MACE-MPA-0 (machine-learned potential) run on orthorhombic Ru₇Rh in No. 38 finished: formation energy = 0.00 eV atom⁻¹
PBE+U run on orthorhombic LuAgMnO₄ in No. 57 finished: formation energy = -2.24 eV atom⁻¹
PBE+U run on orthorhombic LiV₂O₄ in No. 74 finished: formation energy = -2.50 eV atom⁻¹
PBEsol run on CrPt3Si4 in R3 finished: formation energy = -0.47 eV atom⁻¹
PBE+rVV10L run on orthorhombic MoAl₂B₂ in No. 44 (remark: doubtful: it includes the strain energy of another functional's geometry) finished: formation energy = 0.03 eV atom⁻¹
PBEsol run on hexagonal LaTl₂ in No. 194 finished: formation energy = -0.38 eV atom⁻¹
LDA run on MoWS2Se2 in P-6m2 (remark: doubtful: it includes the strain energy of another functional's geometry) finished: formation energy = -0.87 eV atom⁻¹
PW91 run on cotunnite-type barium hydride finished: formation energy = -0.67 eV atom⁻¹; vs experiment: formation enthalpy = -42.7 kcal/mol, or -0.617 eV/atom (298 K)
PET-OMAD-S (machine-learned potential) run on monoclinic Al₃BN₄ in No. 6 finished: formation energy = -1.26 eV atom⁻¹
PET-MAD-S 1.6 (machine-learned potential) run on orthorhombic ZrTaTi₂Si₄ in No. 47 finished: formation energy = -0.43 eV atom⁻¹
PBEsol run on trigonal Hf₃Zr₃Al₆C₁₀ in No. 164 finished: formation energy = -0.61 eV atom⁻¹
r2SCAN+rVV10 run on orthorhombic Re₂SeTe₃ in No. 44 (remark: doubtful: it includes the strain energy of another functional's geometry) finished: formation energy = 0.05 eV atom⁻¹
PBE run on orthorhombic ZrVMo₂Si₄ in No. 25 finished: formation energy = -0.28 eV atom⁻¹
PET-MAD-S 1.6 (machine-learned potential) run on tetragonal PbMg₄S₅ in No. 139 finished: formation energy = -1.41 eV atom⁻¹
rev-vdW-DF2 run on trigonal Pt₃S₄Se₂ in No. 164 (remark: doubtful: it includes the strain energy of another functional's geometry) finished: formation energy = -0.45 eV atom⁻¹
PBEsol run on Pb2TiRuO6 in I4/m finished: formation energy = -1.74 eV atom⁻¹